DFT results

formula  symmetry  system  functional  result
RbAgHgSe2  C2/m  Ni substituting for Ag, 1 in 6  r2SCAN+rVV10  substitution energy 0.52 eV
AgNCO  Cmcm, no. 63  point defect Cu<sub>Ag</sub>, 25% Cu  HSE06+D3  lattice constant a 3.980 Å; lattice constant b 10.68 Å; lattice constant c 5.736 Å; mean distance from the doped site to its 2 nearest neighbours 1.896 Å; change in volume per atom -4.168 %